A two-dimensional structure of GeI2LaY (strained +1.5% along both in-plane axes) was studied in DFT-PBE, where its calculated E_gap equals 0.44 eV.
ILiO6Pb2 (space group Fm-3m, #225) (+1.5% (111) biaxial strain) was studied in HSE06@PBE, where its calculated min. direct gap equals 3.920 eV.